At the r2SCAN meta-GGA level, ZnCrN2 [Pna21] shows a formation energy of -0.41 eV atom⁻¹.
According to r2SCAN meta-GGA, Y2Mn12P7 [P-6] has a D(EF) of 0.53 per eV per atom.
At the r2SCAN meta-GGA level, Na4PaO5 [I4/m] shows a real permittivity ε′ at 633 nm of 3.6 and an ε2 at 633 nm of 1.9.
According to r2SCAN meta-GGA, LiRhTeO6 [P-31c] has a volume per atom of 11.5 Å^3/atom.
At the r2SCAN meta-GGA level, CaThSi2O7 [C2] shows a nearest-neighbour Si–O distance of 1.62 Å, a nearest-neighbour Th–O distance of 2.30 Å and a nearest-neighbour Ca–O distance of 2.34 Å.
According to r2SCAN+rVV10 shifted to the HSE06 gap, Ru(CO)3(BF4)2·3H2O [R-3] has a direct-transition absorption onset at α = 1 × 10⁴ cm⁻¹ of 6.22 eV, a computed absorption onset relative to the band gap of 0.03 eV, a direct-transition absorption onset at α = 10 × 10⁴ cm⁻¹ of 6.26 eV, a linear absorption coefficient (direct transitions, 589 nm) of 0.00 per μm and an ideal solar conversion efficiency of a 0.5 micron thick PV cell without phonon-assisted absorption of 0.0 %.
According to r2SCAN meta-GGA, GdYV2O8 [I-4m2] has a nearest-neighbour V–O distance of 1.71 Å, a nearest-neighbour Y–O distance of 2.32 Å and a nearest-neighbour Gd–O distance of 2.33 Å.
At the r2SCAN meta-GGA level, Y2Ni3AuGa4 [P-4m2] shows a formation energy of -0.61 eV atom⁻¹.